DFT results

Q: What does DFT-PBEsol give for ZrAsSe (Immm)?
A: The average volume per atom is 19.9 A^3/atom.

Task: estimate the PET-OMat-S (machine-learned potential) result for TaW2TiSi4 (No. 25).
Answer: average volume per atom 15.3 A^3/atom